| Compound | Space group | Case | Functional | Surface energy [J m-2] |
|---|---|---|---|---|
| (21-30) Y<sub>3</sub>GeN<sub>2</sub> surface | P6<sub>3</sub>/mmc, No. 194 | - | r2SCAN | 1.3 |
| (100) intermetallic MgZrGa<sub>2</sub> surface | P4/mmm, No. 123 | - | r2SCAN | 1.2 |
| CrP2O7 | P21 | (001) surface | r2SCAN+U+rVV10 | 0.8 |
| platinum cadmium silicide (Pt<sub>5</sub>CdSi) | P4/mmm, No. 123 | (111)-oriented surface | r2SCAN | 1.6 |
| scandium sulfide (Sc<sub>5</sub>S<sub>2</sub>) | C2/c, No. 15 | (310)-oriented surface | r2SCAN+rVV10 | 1.3 |
| (110) Ag<sub>2</sub>C<sub>3</sub>Se<sub>3</sub> surface | P-1, No. 2 | - | r2SCAN | 0.2 |
| thorium ruthenium silicide (ThRu<sub>3</sub>Si<sub>2</sub>) | P6/mmm, No. 191 | (10-11)-oriented surface | r2SCAN+rVV10 | 2.4 |
| Cd3TeS2 | Cmc21 | (010) surface | r2SCAN | 0.3 |
| (10-11) CaCu5-type ThFe<sub>5</sub> surface | - | - | r2SCAN | 2.0 |
| Bi13O20 | I23 | (110) surface | r2SCAN | 0.5 |
| (010) intermetallic Mn<sub>2</sub>Pt<sub>5</sub>Ga surface | Pbam, No. 55 | - | r2SCAN | 1.9 |
| (21-34) Pb<sub>2</sub>TeS surface | R-3m, No. 166 | - | r2SCAN+rVV10 | 0.4 |
| Fe4AlGe | C2/m | (31-2) surface | r2SCAN | 1.6 |
| (211) intermetallic Zr<sub>3</sub>Al surface | Pm-3m, No. 221 | - | r2SCAN | 1.9 |
| MgHgSn2As4 | I-4 | (114) surface | r2SCAN+rVV10 | 0.7 |
| cesium gallium phosphide (CsGaP) | C2/m, No. 12 | (20-1)-oriented surface | r2SCAN+rVV10 | 0.3 |
| (10-12) C14 Ti<sub>2</sub>Ni<sub>3</sub>Si surface | - | no spin | PBEsol | 2.5 |
| (01-13) manganese chloride surface | P-3m1, No. 164 | - | r2SCAN | 0.1 |
| TcFe12 | R-3 | (11-20) surface | r2SCAN | 2.6 |
| lanthanum palladium phosphide (La<sub>3</sub>Pd<sub>4</sub>P<sub>4</sub>) | Immm, No. 71 | (114)-oriented surface | r2SCAN | 1.0 |
| ScAl3N4 | Cm | (11-1) surface | r2SCAN | 1.9 |
| (0001) intermetallic SrAcIn surface | P6<sub>3</sub>/mmc, No. 194 | - | r2SCAN | 0.7 |
| (1-11) Ag<sub>8</sub>PbCd<sub>15</sub>Ga<sub>8</sub>S<sub>32</sub> surface | P1, No. 1 | - | r2SCAN | 0.4 |
| (2-10) La<sub>7</sub>ScTa<sub>8</sub>O<sub>8</sub>N<sub>16</sub> surface | P1, No. 1 | - | r2SCAN | 1.5 |